First-principles data

r²SCAN+rVV10 predicts that Na4La3YTe8 (R-3m) has a minimum Y–Te interatomic distance of 3.12 Å, a minimum La–Te interatomic distance of 3.21 Å and a minimum Na–Te interatomic distance of 3.22 Å.
r2SCAN gives Ni6Ir2Si (C2/m) a minimum Ir–Si interatomic distance of 2.45 Å and a minimum Ni–Ni interatomic distance of 2.45 Å.
r2SCAN predicts that Sc2NiAs2 (P63/mmc) has a minimum Ni–As interatomic distance of 2.28 Å and a minimum Sc–As interatomic distance of 2.74 Å.
r²SCAN+rVV10 gives Tl2SrPuCl8 (P2/m) a minimum Pu–Cl interatomic distance of 2.71 Å, a minimum Sr–Cl interatomic distance of 2.96 Å and a minimum Tl–Cl interatomic distance of 3.08 Å.
r²SCAN+rVV10 gives DyY2In3Te6 (C2/m) a minimum Dy–Te interatomic distance of 3.08 Å, a minimum Y–Te interatomic distance of 3.09 Å and a minimum In–Te interatomic distance of 3.37 Å.
r2SCAN predicts that Y2PtZn16 (R3m) has a minimum Zn–Zn interatomic distance of 2.52 Å, a minimum Pt–Zn interatomic distance of 2.63 Å, a minimum Y–Pt interatomic distance of 3.04 Å and a minimum Y–Zn interatomic distance of 3.07 Å.
r2SCAN gives RhPd6Ag (P4/mmm) a minimum Pd–Pd interatomic distance of 2.74 Å, a minimum Rh–Pd interatomic distance of 2.74 Å and a minimum Pd–Ag interatomic distance of 2.78 Å.
r2SCAN predicts that Sc3Pd5Zn (P63/mcm) has a minimum Sc–Pd interatomic distance of 2.66 Å, a minimum Pd–Pd interatomic distance of 2.75 Å and a minimum Pd–Zn interatomic distance of 2.75 Å.
r2SCAN gives Tm2Ni2Al (Immm) a minimum Ni–Ni interatomic distance of 2.47 Å, a minimum Ni–Al interatomic distance of 2.50 Å and a minimum Tm–Ni interatomic distance of 2.80 Å.
r2SCAN gives NaHg2AcF8 (P2/m) a minimum Hg–F interatomic distance of 2.21 Å, a minimum Na–F interatomic distance of 2.27 Å and a minimum Ac–F interatomic distance of 2.47 Å.
r2SCAN gives Sc5Mg4 (I4/mmm) a minimum Mg–Mg interatomic distance of 3.14 Å, a minimum Sc–Sc interatomic distance of 3.16 Å and a minimum Sc–Mg interatomic distance of 3.22 Å.
r²SCAN+U gives SrCeO2Br (Cmc21) a minimum Ce–O interatomic distance of 2.25 Å, a minimum Sr–O interatomic distance of 2.42 Å and a minimum Sr–Br interatomic distance of 3.49 Å.
r2SCAN gives La6YSc (P4/mmm) a minimum La–La interatomic distance of 3.66 Å, a minimum La–Sc interatomic distance of 3.66 Å and a minimum La–Y interatomic distance of 3.69 Å.
r²SCAN+rVV10 predicts that CsCuUSe3 (Cmcm) has a minimum Cu–Se interatomic distance of 2.42 Å, a minimum U–Se interatomic distance of 2.82 Å and a minimum Cs–Se interatomic distance of 3.58 Å.
r2SCAN gives Sr2Ag6Zn (P-3m1) a minimum Ag–Zn interatomic distance of 2.72 Å and a minimum Sr–Ag interatomic distance of 3.22 Å.
r2SCAN predicts that Ag2SiF8 (C2/m) has a minimum Si–F interatomic distance of 1.68 Å and a minimum Ag–F interatomic distance of 2.04 Å.
r2SCAN gives LaCeSi3 (Cmcm) a minimum Si–Si interatomic distance of 2.36 Å, a minimum Ce–Si interatomic distance of 3.04 Å and a minimum La–Si interatomic distance of 3.21 Å.
r2SCAN predicts that SmRu2Si2 (I4/mmm) has a minimum Ru–Si interatomic distance of 2.37 Å and a minimum Sm–Ru interatomic distance of 3.20 Å.
r2SCAN predicts that PdRh2Se4 (Fd-3m) has a minimum Pd–Se interatomic distance of 2.46 Å and a minimum Rh–Se interatomic distance of 2.49 Å.
r²SCAN+U gives Sr2FeRuO6 (Fm-3m) a minimum Ru–O interatomic distance of 1.94 Å, a minimum Fe–O interatomic distance of 1.99 Å and a minimum Sr–O interatomic distance of 2.78 Å.
r2SCAN predicts that Ca3NpO6 (R-3) has a minimum Np–O interatomic distance of 2.06 Å and a minimum Ca–O interatomic distance of 2.30 Å.
r²SCAN+U predicts that Ca2Fe2O7 (Imma) has a minimum Fe–O interatomic distance of 1.81 Å and a minimum Ca–O interatomic distance of 2.19 Å.
r²SCAN+rVV10 gives Ba3Se2S (C2/c) a minimum Ba–S interatomic distance of 3.21 Å and a minimum Ba–Se interatomic distance of 3.27 Å.
r2SCAN gives Au5GeBi (P4/mmm) a minimum Au–Au interatomic distance of 2.89 Å, a minimum Au–Ge interatomic distance of 2.89 Å and a minimum Au–Bi interatomic distance of 3.00 Å.
r²SCAN+rVV10 gives C9H16ClCuNO8 (P-1) a minimum H–O interatomic distance of 0.97 Å, a minimum H–C interatomic distance of 1.08 Å, a minimum C–O interatomic distance of 1.24 Å, a minimum N–C interatomic distance of 1.35 Å, a minimum Cu–O interatomic distance of 1.94 Å and a minimum H–Cl interatomic distance of 2.05 Å.
r²SCAN+rVV10 gives C16H10N4 (P-1) a minimum H–N interatomic distance of 1.04 Å, a minimum C–H interatomic distance of 1.08 Å, a minimum C–N interatomic distance of 1.33 Å and a minimum C–C interatomic distance of 1.39 Å.
r²SCAN+rVV10 predicts that K2AuTaS4 (Fddd) has a minimum Ta–S interatomic distance of 2.29 Å, a minimum Au–S interatomic distance of 2.52 Å and a minimum K–S interatomic distance of 3.31 Å.
r²SCAN+rVV10 predicts that C15H20Cl2SiZr (P-1) has a minimum C–H interatomic distance of 1.08 Å, a minimum C–C interatomic distance of 1.41 Å, a minimum Si–C interatomic distance of 1.86 Å and a minimum Zr–Cl interatomic distance of 2.43 Å.
r²SCAN+U predicts that Cd4CrPaO8 (R3m) has a minimum Cr–O interatomic distance of 1.96 Å, a minimum Pa–O interatomic distance of 2.06 Å and a minimum Cd–O interatomic distance of 2.14 Å.
r2SCAN gives Li2HgGeO4 (I-42m) a minimum Ge–O interatomic distance of 1.76 Å, a minimum Li–O interatomic distance of 1.98 Å and a minimum Hg–O interatomic distance of 2.26 Å.
r2SCAN gives Na3Dy2(BO3)3 (Amm2) a minimum B–O interatomic distance of 1.36 Å, a minimum Na–O interatomic distance of 2.29 Å and a minimum Dy–O interatomic distance of 2.30 Å.
r²SCAN+rVV10 gives FrICl2 (R-3m) a minimum I–Cl interatomic distance of 2.56 Å and a minimum Fr–Cl interatomic distance of 3.61 Å.